Computed values

beta-Si3N4 (space group P63/m), Ge on Si's site next to Hf on Si's site, net spin 1 μB at charge -1 and 0 μB at charge -2, in a metastable form at charge -1 | r2SCAN (remark: it has rearranged away from the named sites; one charge is never the lowest (negative U); such values missed their lab check) | structural relaxation energy of the q = -1 state from the atomic positions of the q = -2 state: 1.32 eV | structural relaxation energy of the q = -2 state from the atomic positions of the q = -1 state: 1.27 eV
rutile germania (space group P4₂/mnm), N_O, overall spin moment 0 μB when the defect charge is +3, 1 μB when it is +2 | HISS (remark: it has rearranged away from the named sites; one charge is never the lowest (negative U); the same atoms are lower as another defect; a lower electronic state was found; such values missed their lab check) | structural relaxation energy of the q = +3 state from the atomic positions of the q = +2 state: 2.61 eV
magnesia, Ga_Mg, overall spin moment 0 μB when the defect charge is +1, 1 μB when it is 0 | r2SCAN (remark: one charge is never the lowest (negative U); such values missed their lab check) | structural relaxation energy of the q = +1 state from the atomic positions of the q = 0 state: 1.75 eV | Huang–Rhys factor in charge state +1, starting from the geometry of charge state 0: 24 | effective mode energy in charge state +1, one-dimensional +1/0 configuration coordinate: 71 meV | effective mode energy in charge state 0, one-dimensional +1/0 configuration coordinate: 62 meV | emission FWHM at 0 K for hole capture in charge state 0: 0.84 eV
4H-silicon carbide, nearest-neighbor Hᵢ–Mg_Si pair, at the k site of Si, total magnetic moment 1 μ_B for q = 0 and 0 μ_B for q = -1 | r2SCAN (remark: such values missed their lab check) | structural relaxation energy of the q = 0 state from the atomic positions of the q = -1 state: 0.18 eV | Huang–Rhys factor in charge state 0, starting from the geometry of charge state -1: 2.5 | effective mode energy in charge state 0, one-dimensional 0/-1 configuration coordinate: 48 meV | structural relaxation energy of the q = -1 state from the atomic positions of the q = 0 state: 0.23 eV | Huang–Rhys factor in charge state -1, starting from the geometry of charge state 0: 3.1 | effective mode energy in charge state -1, one-dimensional 0/-1 configuration coordinate: 60 meV
ordered Hf₀.₅Zr₀.₅O₂ (space group Pc), Oᵢ, overall spin moment 0 μB when the defect charge is +2, 1 μB when it is +1, metastable arrangement when it is +2 | DD-r2SCAN (remark: one charge is never the lowest (negative U); such values missed their lab check) | structural relaxation energy of the q = +1 state from the atomic positions of the q = +2 state: 4.35 eV
alpha-quartz SiO2 (space group P3221), Mg on Si's site next to a vacancy of O, net spin 0 μB at charge +2 and 1 μB at charge +1, in a metastable form at charge +1 | r2SCAN (remark: it has rearranged away from the named sites; an unsure charge correction; such values missed their lab check) | structural relaxation energy of the q = +1 state from the atomic positions of the q = +2 state: 4.38 eV
cadmium telluride, Zr_Cd, overall spin moment 0 μB when the defect charge is +2, 1 μB when it is +1 | DD-r2SCAN (remark: such values missed their lab check) | structural relaxation energy of the q = +2 state from the atomic positions of the q = +1 state: 0.25 eV | Huang–Rhys factor in charge state +2, starting from the geometry of charge state +1: 18 | effective mode energy in charge state +2, one-dimensional +2/+1 configuration coordinate: 14 meV | structural relaxation energy of the q = +1 state from the atomic positions of the q = +2 state: 0.26 eV | Huang–Rhys factor in charge state +1, starting from the geometry of charge state +2: 17 | effective mode energy in charge state +1, one-dimensional +2/+1 configuration coordinate: 14 meV
beta-gallium(III) oxide, nearest-neighbor V_Ga–Ca_Ga pair, on Ga bonded to 4 O at 1.84 Å on average and Ga bonded to 6 O at 2.00 Å on average, magnetization 1 μB per cell at charge +1 and 2 μB per cell at charge 0 | HISS (remark: the same atoms are lower as another defect; the spin is unsure; may be a broken-symmetry spin state; such values missed their lab check) | structural relaxation energy of the q = +1 state from the atomic positions of the q = 0 state: 1.44 eV | Huang–Rhys factor in charge state +1, starting from the geometry of charge state 0: 36 | effective mode energy in charge state +1, one-dimensional +1/0 configuration coordinate: 35 meV | structural relaxation energy of the q = 0 state from the atomic positions of the q = +1 state: 1.49 eV | Huang–Rhys factor in charge state 0, starting from the geometry of charge state +1: 35 | effective mode energy in charge state 0, one-dimensional +1/0 configuration coordinate: 39 meV
anatase (titania), N_O, overall spin moment 0 μB when the defect charge is +7, 1 μB when it is +6 | r2SCAN (remark: it has rearranged away from the named sites; the same atoms are lower as another defect; one charge is never the lowest (negative U); an unsure charge correction; such values missed their lab check) | structural relaxation energy of the q = +7 state from the atomic positions of the q = +6 state: 1.55 eV | Huang–Rhys factor in charge state +7, starting from the geometry of charge state +6: 31 | effective mode energy in charge state +7, one-dimensional +7/+6 configuration coordinate: 46 meV | effective mode energy in charge state +6, one-dimensional +7/+6 configuration coordinate: 54 meV
wurtzite ZnO (space group P63mc), Ir on Zn's site, net spin 0 μB at charge +3 and 1 μB at charge +2 | HISS (remark: such values missed their lab check) | structural relaxation energy of the q = +3 state from the atomic positions of the q = +2 state: 1.21 eV | Huang–Rhys factor in charge state +3, starting from the geometry of charge state +2: 37 | effective mode energy in charge state +3, one-dimensional +3/+2 configuration coordinate: 29 meV | structural relaxation energy of the q = +2 state from the atomic positions of the q = +3 state: 1.35 eV | Huang–Rhys factor in charge state +2, starting from the geometry of charge state +3: 39 | effective mode energy in charge state +2, one-dimensional +3/+2 configuration coordinate: 31 meV
c-boron arsenide, Sb_B, overall spin moment 1 μB when the defect charge is +1, 0 μB when it is 0 | HSE06 (remark: such values missed their lab check) | structural relaxation energy of the q = +1 state from the atomic positions of the q = 0 state: 0.28 eV | Huang–Rhys factor in charge state +1, starting from the geometry of charge state 0: 26 | effective mode energy in charge state +1, one-dimensional +1/0 configuration coordinate: 11 meV | structural relaxation energy of the q = 0 state from the atomic positions of the q = +1 state: 0.13 eV | Huang–Rhys factor in charge state 0, starting from the geometry of charge state +1: 11 | effective mode energy in charge state 0, one-dimensional +1/0 configuration coordinate: 12 meV
tetragonal SrTiO3 (space group I4/mcm), Hg on Ti's site, net spin 1 μB at charge +1 and 0 μB at charge 0, in a metastable form at charge +1 | DD-r2SCAN (remark: one charge is never the lowest (negative U); depends on the cell's size; may include a distortion of the host itself; such values missed their lab check) | structural relaxation energy of the q = +1 state from the atomic positions of the q = 0 state: 0.99 eV | Huang–Rhys factor in charge state +1, starting from the geometry of charge state 0: 36 | effective mode energy in charge state +1, one-dimensional +1/0 configuration coordinate: 21 meV | structural relaxation energy of the q = 0 state from the atomic positions of the q = +1 state: 1.09 eV | Huang–Rhys factor in charge state 0, starting from the geometry of charge state +1: 37 | effective mode energy in charge state 0, one-dimensional +1/0 configuration coordinate: 23 meV
silicon, nearest-neighbor Fᵢ–Bi_Si pair, overall spin moment 0 μB when the defect charge is +2, 1 μB when it is +1 | HISS (remark: one charge is never the lowest (negative U); the pair isn't bound at some charges; from an extrapolated curve; such values missed their lab check) | structural relaxation energy of the q = +1 state from the atomic positions of the q = +2 state: 0.10 eV | Huang–Rhys factor in charge state +1, starting from the geometry of charge state +2: 6.6
baddeleyite-type hafnia, nearest-neighbor Cuᵢ–La_Hf pair, overall spin moment 1 μB when the defect charge is -1, 0 μB when it is -2 | HISS (remark: one charge is never the lowest (negative U); such values missed their lab check) | structural relaxation energy of the q = -1 state from the atomic positions of the q = -2 state: 1.07 eV | Huang–Rhys factor in charge state -1, starting from the geometry of charge state -2: 29 | effective mode energy in charge state -1, one-dimensional -1/-2 configuration coordinate: 30 meV | structural relaxation energy of the q = -2 state from the atomic positions of the q = -1 state: 1.04 eV | Huang–Rhys factor in charge state -2, starting from the geometry of charge state -1: 27 | effective mode energy in charge state -2, one-dimensional -1/-2 configuration coordinate: 32 meV
corundum (aluminum oxide), Niᵢ, overall spin moment 0 μB when the defect charge is 0, 1 μB when it is -1 | r2SCAN (remark: one charge is never the lowest (negative U); such values missed their lab check) | structural relaxation energy of the q = 0 state from the atomic positions of the q = -1 state: 1.61 eV | Huang–Rhys factor in charge state 0, starting from the geometry of charge state -1: 39 | effective mode energy in charge state 0, one-dimensional 0/-1 configuration coordinate: 34 meV | effective mode energy in charge state -1, one-dimensional 0/-1 configuration coordinate: 37 meV | emission FWHM at 0 K for hole capture in charge state -1: 0.68 eV
monoclinic ZrO2 (space group P21/c), Ni on Zr's site, net spin 2 μB at charge +2 and 1 μB at charge +1, in a metastable form at charge +1 | HISS (remark: the same atoms are lower as another defect; such values missed their lab check) | structural relaxation energy of the q = +2 state from the atomic positions of the q = +1 state: 1.28 eV | Huang–Rhys factor in charge state +2, starting from the geometry of charge state +1: 32 | effective mode energy in charge state +2, one-dimensional +2/+1 configuration coordinate: 36 meV | structural relaxation energy of the q = +1 state from the atomic positions of the q = +2 state: 1.35 eV | Huang–Rhys factor in charge state +1, starting from the geometry of charge state +2: 31 | effective mode energy in charge state +1, one-dimensional +2/+1 configuration coordinate: 39 meV